Crystal & Space group & Case & Method & Result \\
\hline
CaZnO2 & Pmmn & - & optB88-vdW & conduction-band effective mass 0.31 mₑ \\
HfTiCu & P4/nmm, #129 & +1.5% (110) biaxial strain & r2SCAN & mean atomic volume 17 Å³/atom \\
Ta$_{3}$B$_{2}$ & P4/mbm, #127 & +1.5% strain along [100], no Poisson relaxation & PBEsol & DOS within ~0.2 eV of E$_{F}$ 0.272 states/eV per atom; total energy per atom referenced to zero strain 4.356 meV/atom; uniaxial stress (tension positive) 7.978 GPa \\
Rb$_{2}$TlScCl$_{6}$ & P4/mmm, #123 & - & r2SCAN & unit-cell edge length a 5.491 Å; c-axis length 11.03 Å; ρ 3.160 g/cc; mean NN distance 2.797 Å \\